DFT results

Within transition-state theory on rev-vdW-DF2//r²SCAN+rVV10, the reaction [C4H9S]* + CoCp(CO)2 → C5H5* + [C4H9S]Co(CO)2 (CoCp(CO)2 = dicarbonyl(cyclopentadienyl)cobalt) at a full inhibitor layer of butanethiol (bound by BuSH → C4H9S* + ½ H2; 6.1 per nm²) on bare (111) face of copper (1.48 nm² cell, gas at 10 Pa) (remark: not checked against measurements; an inhibitor lifts off the surface, over an unknown barrier; from a constrained structure, not a true saddle; its electronic state is in doubt; with estimated vibrations) is found to have a Arrhenius activation energy of the reaction from the adsorbed state (250 °C) of 3.66 eV, a log10 of the rate constant of the reaction from the adsorbed state in s⁻¹ (250 °C) of -22.7 and a log10 of the reaction probability per collision (250 °C) of -37.6.

The reaction RuEt(CO)2* + H2 → RuH(CO)2* + C2H6 on Cu2O(100) with 5.6 bridging OH per nm² (a model of copper's native oxide), carrying the product of O-H* + RuCpEt(CO)2 → O-RuEt(CO)2* + CpH (1.43 nm² cell) was studied in optB88-vdW//r²SCAN+rVV10 (remark: not checked against measurements; a higher saddle may lie on the way; the path was followed in a higher electronic state; the precursor's own reaction is doubtful), where its activation barrier (from the adsorbed state) equals 1.20 eV and its transition-state energy (relative to the separated reactants) equals 1.12 eV.

Within r²SCAN+rVV10, the reaction Mo(CO)2(NO)* + H2 → Mo(CO)(NO)(H2)* + CO on amorphous TiO2 with 4.1 OH per nm², carrying the product of O-H* + Mo(MeCp)(CO)2(NO) → O-Mo(CO)2(NO)* + MeCpH (1.46 nm² cell) (remark: one patch of a glass that a learned potential made) is found to have a length of the new Mo-H bond in the product of 1.78 Å.

The reaction [C4H9S]* + Hf(NMe2)4 → NMe2* + [C4H9S]Hf(NMe2)3 (Hf(NMe2)4 = tetrakis(dimethylamido)hafnium) at a full inhibitor layer of butanethiol (bound by BuSH → C4H9S* + H*; 5.1 per nm²), less one molecule per cell, on clean TiSi2(001) with the C54 structure (1.57 nm² cell, gas at 10 Pa) was studied in transition-state theory on r²SCAN+rVV10 (remark: not checked against measurements; from a constrained structure, not a true saddle; the slab has a lower form; the true top may be higher; with estimated vibrations), where its log10 of the rate constant of the reaction from the adsorbed state in s⁻¹ (250 °C) equals -12.0 and its log10 of the reaction probability per collision (250 °C) equals -24.5.

Within transition-state theory on rev-vdW-DF2//r²SCAN+rVV10, Mo(CO)6 adsorbed on a full inhibitor layer of HCOOH (bound by HCOOH → CHO2* + ½ H2; 5.6 per nm²) on bare TiN(100) (1.78 nm² cell, gas at 10 Pa) (remark: not checked against measurements; its electronic state is in doubt; with estimated vibrations) is found to have a log10 of the equilibrium fractional coverage by the intact molecule, ignoring reactions (250 °C) of -11.1.

Within transition-state theory on rev-vdW-DF2//r²SCAN+rVV10, the reaction O-H* + Hf(NMe2)4 → O-Hf(NMe2)3* + HNMe2 (Hf(NMe2)4 = tetrakis(dimethylamido)hafnium) at a full inhibitor layer of butyltrihydroxysilane (bound by Si(nBu)(OH)3 + OH* → SiC4H11O3* + H2O; 4.2 per nm²) on OH-terminated amorphous HfO2 (6.7 OH nm⁻²) (1.19 nm² cell, gas at 10 Pa) (remark: not checked against measurements; from a constrained structure, not a true saddle; one patch of a glass that a learned potential made; other bonds change too; the reference layer relaxed to a lower form; with estimated vibrations) is found to have a log10 of the rate constant of the reaction from the adsorbed state in s⁻¹ (250 °C) of -48.4.

Within ωB97M-V//r²SCAN+rVV10, the reaction MoO2Br* + H2 → MoHO2* + HBr on amorphous Ta2O5 with 4.7 OH per nm² plus the O-MoO2Br* groups left by O-H* + MoO2Br2 → O-MoO2Br* + HBr (1.27 nm² cell) (remark: not checked against measurements; one patch of a glass that a learned potential made; the precursor's own reaction is doubtful; the slab has a lower form) is found to have a transition-state energy (relative to the separated reactants) of 1.60 eV, a reaction energy (from the separated reactants to the adsorbed products) of 1.00 eV, a reaction energy (from the separated reactants to the separated products) of 1.29 eV and a desorption energy of the gaseous product of 0.29 eV.

The reaction Ru(chd)(CO)3 → Ru(chd)(CO)2* + CO* (Ru(chd)(CO)3 = tricarbonyl(1,3-cyclohexadiene)ruthenium) on bare (111) face of platinum (1.07 nm² cell, gas at 10 Pa) was studied in transition-state theory on r²SCAN+rVV10 (remark: this method missed its lab check on sticking probabilities; a higher saddle may lie on the way; an unconfirmed saddle; from a constrained structure, not a true saddle; its electronic state is in doubt), where its log10 of the reverse rate constant in s⁻¹ (250 °C) equals 1.6.

Within r²SCAN+rVV10, bis(ethylcyclopentadienyl)ruthenium adsorbed on a full inhibitor layer of (dimethylamino)trimethylsilane (bound by SiMe3(NMe2) → SiC3H9* + C2H6N*; 1.1 per nm²) on ruthenium (0001) surface with an ordered (2×2) oxygen adlayer in hcp hollows at 1/4 monolayer coverage (1.76 nm² cell) (remark: not checked against measurements) is found to have a molecular adsorption energy (negative if bound) of -1.00 eV.

Within transition-state theory on optB88-vdW//r²SCAN+rVV10, the reaction Ru(EtCp)* + H2 → RuH* + EtCpH on amorphous Si3N4 with 4.3 NH2 and 4.3 NH per nm², carrying the product of N-H* + Ru(EtCp)(NC4H4) → N-Ru(EtCp)* + pyrrole (1.16 nm² cell, gas at 10 Pa) (remark: not checked against measurements; a lower path may exist; its edge-sharing tetrahedra may be unusually reactive; one patch of a glass that a learned potential made; the precursor's own reaction is doubtful; the product can fall back, so it assumes a further step that takes 1 s; the saddle covers only part of the step; the slab has a lower form; with estimated vibrations) is found to have a log10 of the net rate per site in s⁻¹, ignoring competing reactions (150 °C) of -19.6, a log10 of the net rate per site in s⁻¹, ignoring competing reactions (250 °C) of -18.0, a log10 of the net rate per site in s⁻¹, ignoring competing reactions (350 °C) of -16.7 and a log10 of the net rate per site in s⁻¹, ignoring competing reactions (450 °C) of -13.7.

Within rev-vdW-DF2//r²SCAN+rVV10, the reaction MoO2Cl2 → MoO2Cl* + Cl* on bare NiSi(010), in the setting Pnma, whose b is the shortest axis (1.13 nm² cell) (remark: r2SCAN+rVV10 missed its lab check on barriers; a higher saddle may lie on the way; a structure isn't fully relaxed; includes a rearrangement of the surface; its electronic state is in doubt; the adsorbed molecule has a nearly broken bond; the path was followed in a higher electronic state; the saddle may be that of another motion; the slab has a lower form) is found to have an activation barrier (from the adsorbed state) of 1.34 eV.

The reaction C3H10NSi* → CH3* + C2H7NSi* at a full inhibitor layer of hexamethyldisilazane (bound by SiMe3(NHSiMe3) → SiC3H10N* + SiC3H9*; 1.3 per nm²) on bare (110) face of molybdenum (1.54 nm² cell) was studied in optB88-vdW//r²SCAN+rVV10 (remark: r2SCAN+rVV10 missed its lab check on layers' densities and losses), where its activation barrier equals 1.04 eV.